* a rearranged form of fluorinated rutile TiO2(110), with terminal F and bridging F, after adsorbing 7.0 HF per nm², 1.15 nm² cell: r2SCAN+rVV10 (remark: a rebuilt layer, which a real surface needn't reach; sensitive to the slab's thickness) mean Bader charge (added F bonded to 1 Ti) -0.62 e, mean F-Ti bond length (added F bonded to 1 Ti) 1.773 Å
* aminated monoclinic HfO2(001) (3.8 bridging NH2/nm², 3.8 bridging OH/nm²) after adsorption of 5.7 HF/nm², 1.05 nm² cell: r2SCAN+rVV10 (remark: a rebuilt layer, which a real surface needn't reach; the starting surface has a lower form) mean Bader charge (added F bonded to 2 Hf) -0.79 e, mean F-Hf bond length (added F bonded to 2 Hf) 2.131 Å
* AlN(0001), with NH2 on three in four of the top Al atoms and NH3 on the rest, after replacing 9.0 NH2 per nm² by F, 1.00 nm² cell: r2SCAN+rVV10 (remark: the polar slab has an unscreened field) mean Bader charge (added F bonded to 1 Al) -0.89 e, mean F-Al bond length (added F bonded to 1 Al) 1.679 Å
* rearranged model of OH-containing a-Al2O3 with HCl adsorbed at an areal density of 1.8 nm⁻², 1.11 nm² cell: r2SCAN+rVV10 (remark: a rebuilt layer, which a real surface needn't reach; one patch of a glass that a learned potential made) mean Bader charge (added Cl bonded to 1 Al) -0.84 e, mean Cl-Al bond length (added Cl bonded to 1 Al) 2.170 Å
* hydroxylated low-quartz SiO2(0001) with 9.7 × 10^14 cm⁻² geminal silanols, after adsorbing 1.4 × 10^14 cm⁻² HCl, 1.44 nm² cell: r2SCAN+rVV10 mean Bader charge (added H bonded to 1 Cl) 0.42 e, mean H-Cl bond length (added H bonded to 1 Cl) 1.333 Å
* (100)-(2×1) Si0.5Ge0.5 with a single H on each dimer atom, having adsorbed 1.6 HCl per nm², 1.23 nm² cell: r2SCAN+rVV10 (remark: a rebuilt layer, which a real surface needn't reach; one random arrangement of the alloy) mean Bader charge (added Cl bonded to 1 Si) -0.78 e, mean Cl-Si bond length (added Cl bonded to 1 Si) 2.079 Å